Simulation summary

Crystal	Symmetry	System	Theory	Remark	Result
(0001)-oriented Nb₄FeS₈ surface	No. 194	terminated by a half layer of Fe over 4 S	r2SCAN	-	atom-projected moment m of the Fe atoms closest to the surface 2.99 μB
(010)-oriented Mn₂Na₃SbO₆ surface	No. 12	terminated by NaMn over 2 O	r²SCAN+U	-	atom-projected moment m of the Mn atoms closest to the surface 3.95 μB
(101̄4)-oriented CuLaO₃ surface	No. 167	terminated by O over LaCuO	r2SCAN	-	atom-projected moment m of the Cu atoms closest to the surface 0.21 μB
RbNa7Co2O6	C2/m	(001) surface, ending in half a plane of Rb over NaO	r²SCAN+U	-	atom-projected moment m of the Co atoms closest to the surface 2.37 μB
(110)-oriented Heusler GaVFe₂ surface	-	terminated by GaVFe2 over GaVFe2	r2SCAN	-	atom-projected moment m of the Fe atoms closest to the surface 2.69 μB
(0001)-oriented D019 InNi₃ surface	-	terminated by InNi3 over InNi3	r2SCAN	-	atom-projected moment m of the Ni atoms closest to the surface 0.54 μB
(201̄)-oriented V₂CoSe₄ surface	No. 12	terminated by Se over VSe	r2SCAN	-	atom-projected moment m of the V atoms closest to the surface 1.49 μB; atom-projected moment m of the Co atoms closest to the surface 2.28 μB
(100)-oriented NbCaF₆ surface	No. 12	terminated by F over CaNbF₄	r2SCAN	-	atom-projected moment m of the Nb atoms closest to the surface 0.44 μB
(101̄1)-oriented IrRuSr₂O₆ surface	No. 148	terminated by a half layer of Ru over O	r2SCAN	-	atom-projected moment m of the Ru atoms closest to the surface 0.47 μB; atom-projected moment m of the Ir atoms closest to the surface 0.28 μB
(101̄)-oriented VBa₂Se₄ surface	No. 11	terminated by Ba over Se	r²SCAN+rVV10	-	atom-projected moment m of the V atoms closest to the surface 0.91 μB
(101̄1)-oriented CrSmGe₃ surface	No. 194	terminated by a half layer of Cr over Sm	r2SCAN	4f moments left out	atom-projected moment m of the Cr atoms closest to the surface 3.60 μB
(011̄2)-oriented RuGaF₆ surface	No. 148	terminated by F over 2 F	r2SCAN	-	atom-projected moment m of the Ru atoms closest to the surface 0.58 μB